Calculated properties

## ScHfNb2C4 (R-3m)
DFT-r2SCAN results
compression modulus: 256 GPa

## MgCoAs2O7 (P21/c), (110) slab
r2SCAN+U results
Ead of H2O on a metal(loid) cation: -1.11 eV
Ead of NH3 on a metal(loid) cation: -1.23 eV
ΔΔE_ads(H2O − NH3) at a metal/metalloid ion site: 0.12 eV

## Mn3OF5 (C2/m)
r2SCAN+U results
volume per atom: 12 A^3/atom

## Ti5CuBi3 (P63/mcm), (0001) slab
r2SCAN+rVV10 results
γ_surf: 1.4 J m⁻²

## B2 ScMg (Pm-3m)
DFT-r2SCAN results
remark: the magnetic order is undecided
max. atomic moment: 0.19 Bohr magnetons
saturation magnetization: 0.00 T
absolute value of the spin polarization at EF: 0.00 %
lowest energy among non-FM spin configurations, referenced to FM: -1 meV per magnetic atom

## Li3CuFe2O6 (C2/m)
DFT-r2SCAN results
G: 77 GPa
elastic modulus: 193 GPa

## Y3C (Immm)
optB86b-vdW results
energy barrier for interlayer sliding: 13.96 meV Å⁻²
energy barrier for interlayer sliding at the more resistant gap if two exist: 13.96 meV Å⁻²

## Rb2MgWO2(PO4)2 (P1), (010) slab
DFT-r2SCAN results
remark: with the H2O split
Ead of H2O on a metal(loid) cation: -2.08 eV
ΔΔE_ads(H2O − NH3) at a metal/metalloid ion site: -0.42 eV

## scheelite-type SrMoO4, (001) slab
DFT-r2SCAN results
remark: on (001), next to Mo and O
r²SCAN co-adsorption energy of adjacent H2 fragments: 0.84 eV

## TaCoOs (P63/mmc)
DFT-r2SCAN results
G: 133 GPa
elastic modulus: 346 GPa

## Ba3Au2 (R-3)
DFT-PBEsol results
compression modulus: 23 GPa

## SnSO4 (Pnma)
DFT-HSE06 results
theoretical smallest direct gap: 5.42 eV
theoretical electronic band gap Eg with SOC included: 5.23 eV

## CaIrSi2 (Cmcm)
DFT-r2SCAN results
ΔHf: -0.8 eV per atom

## SrZnBi2 (I4/mmm), (101) slab
r2SCAN+rVV10 results
γ_surf: 0.6 J m⁻²

## LaBi3S6 (P21/m)
DFT-r2SCAN results
volume per atom: 25 A^3/atom

## Zr5Sn3Si (P63/mcm), (0001) slab
DFT-r2SCAN results
workfunction: 3.5 eV